DFT results

Within r2SCAN, Gd₃Co₇B₂ (R3̄m, rhombohedral) is found to have a magnetic moment per atom of 1.37 μB per atom.

Within r2SCAN, SrCaSi₂N₄ (P2₁, monoclinic) is found to have a mass per unit volume of 3.74 g/cm^3, an energy relative to competing phases of 18 meV/atom and a cohesive energy (E_coh) of 5.44 eV atom⁻¹.